compound, symmetry, method, result
K₃AsBr₆, P2₁/c, r2SCAN+rVV10, mean atoms-in-molecules (AIM) basin volume for K 21.8 Å³; mean atoms-in-molecules (AIM) basin volume for As 15.8 Å³; mean atoms-in-molecules (AIM) basin volume for Br 41.3 Å³
Nb₃GaCN, P3̄m1, r2SCAN meta-GGA, mean atoms-in-molecules (AIM) basin volume for Nb 12.9 Å³; mean atoms-in-molecules (AIM) basin volume for Ga 18.9 Å³; mean atoms-in-molecules (AIM) basin volume for C 11.2 Å³; mean atoms-in-molecules (AIM) basin volume for N 10.2 Å³
Na2Ca3B5O8(SO4)2(OH)2Cl, C2/c, r2SCAN meta-GGA, mean atoms-in-molecules (AIM) basin volume for O 14.8 Å³
Ba₂Zn₃, R3̄m, r2SCAN meta-GGA, mean atoms-in-molecules (AIM) basin volume for Ba 32.6 Å³; mean atoms-in-molecules (AIM) basin volume for Zn 34.1 Å³